First-principles data

1. In2PSr8 (C2/m, #12): DFT-r2SCAN incompressibility 17 GPa
2. CuHO5STl (P21/m, #11): r2SCAN+rVV10 incompressibility 45 GPa
3. B3FeMo4 (I4/mcm, #140): DFT-r2SCAN incompressibility 297 GPa
4. CMn2Sc2Si2 (C2/m, #12): DFT-r2SCAN incompressibility 137 GPa